DFT results

When MnFePtPd$_{9}$ [P3m1] is calculated with optB88-vdW, the density of states within about 0.4 eV of the Fermi level is 1.042 states/eV per atom, the spin polarisation near the Fermi level is -21.53 % and the largest spin moment on one atom is 4.142 μB.
When CoAl [R-3m] (spins ferromagnetic) is calculated with DFT (PBE), the density of states within about 0.4 eV of the Fermi level is 0.878 states/eV per atom, the spin polarisation near the Fermi level is -33.35 % and the largest spin moment on one atom is 0.724 μB.
We ran DFT (LDA) on Hf$_{8}$C$_{5}$ [R-3m] and found that its density of states within about 0.4 eV of the Fermi level is 0.406 states/eV per atom.
When Pd8In3Bi [P-6m2] is calculated with LAK, the density of states within about 0.4 eV of the Fermi level is 0.448 states/eV per atom.
We ran DFT (PBE) on Ir$_{3}$NiSi$_{8}$ [R-3m] and found that its density of states within about 0.4 eV of the Fermi level is 0.296 states/eV per atom.
We ran DFT (r2SCAN) on Nb2TiWO8 [Cm] and found that its density of states within about 0.4 eV of the Fermi level is 0.357 states/eV per atom.
When Ta$_{3}$CB$_{2}$ [Amm2] (on the lattice of Ta3CN2) is calculated with DFT (PBEsol), the density of states within about 0.4 eV of the Fermi level is 0.459 states/eV per atom.
When Pd$_{2}$Ag$_{7}$Cu$_{3}$Sn$_{4}$ [Pm] (-3.6% uniaxial strain along [001]) is calculated with DFT (PBEsol), the density of states within about 0.4 eV of the Fermi level is 0.310 states/eV per atom and the uniaxial stress, positive in tension is -2.568 GPa.
We ran GFN1-xTB (tight binding) on NbSi5C6 [P3m1] (-1.6% biaxial strain in the (0001) plane) and found that its density of states within about 0.4 eV of the Fermi level is 0.299 states/eV per atom, its energy relative to the unstrained cell is 8.161 meV/atom and its mean in-plane stress, positive in tension is -7.185 GPa.
When epsilon-AuSn$_{2}$ (+1.5% biaxial strain in the (001) plane, other dimensions held) is calculated with SCAN, the density of states within about 0.4 eV of the Fermi level is 0.370 states/eV per atom.
We ran DFT (PBE) on FeCoNi$_{2}$B$_{4}$ [Pmm2] (Pmm2 order with 20% unlike pairs) and found that its density of states within about 0.4 eV of the Fermi level is 0.473 states/eV per atom, its spin polarisation near the Fermi level is -5.49 %, its largest spin moment on one atom is 1.227 μB and its energy relative to the Pmm2 order with 60% unlike pairs is 3.988 meV/atom.
We ran r2SCAN+rVV10 on InCuO [Pma2] and found that its density of states within about 0.4 eV of the Fermi level is 0.165 states/eV per atom.